binary-encounter-Bethe (BEB) theory on G0W0 levels//ωB97X-D3(BJ) run on gaseous Ru(Me-amd)2, name: bis(N,N'-dimethylacetamidinato)ruthenium (remark: not checked against measurements) finished: electron-impact ionization rate coefficient (Maxwellian electrons, kT = 2 eV) = 3e-15 m³/s, electron-impact ionization rate coefficient (Maxwellian electrons, kT = 3 eV) = 1.5e-14 m³/s, electron-impact ionization rate coefficient (Maxwellian electrons, kT = 5 eV) = 7.4e-14 m³/s, electron-impact ionization rate coefficient (Maxwellian electrons, kT = 10 eV) = 3.2e-13 m³/s
HISS run on nitrogen on the oxygen site near the interface of a-Al₂O₃ on a-InGa₃Zn₂O₈, mixed Al/Ga/Zn coordination (1/1/1), 0.2 Å inside a-InGa₃Zn₂O₈ from interface 1 (remark: one site in one model; the glass itself may hold the carrier; includes a wider rearrangement of the stack; not converged with the cell's size; the same calculation in HSE06 missed its lab check) finished: transition level above valence band of amorphous InGa3Zn2O8 (+2/0) = 2.84 eV
hybrid DFT (HSE06) run on ordered Mg₀.₁₂₅Zn₀.₈₇₅Se (F4̄3m, No. 216), P atom occupying a Zn lattice site (P_Zn), ordered alloy, site 24g, 4 × Se at ⟨d⟩ = 2.46 Å, μ_i = μ_i(elemental) for every species (remark: not checked against measurements) finished: formation energy with Fermi level at valence band top (charge -1) = 6.20 eV
DFT (r2SCAN) run on monoclinic Ga₂O₃, S atom occupying an O lattice site neighboring a Li atom occupying a Ga lattice site (S_O–Li_Ga), defect charge 0, 4-fold Ga site (Ga–O 1.84–1.87 Å) and 3-fold O site (O–Ga 1.84–1.94 Å) (remark: such values missed their lab check, which had only other elements) finished: initial-state Ga 2p binding-energy shift from the perfect crystal (one atom 3.8 Å from the defect's centre) = 0.20 eV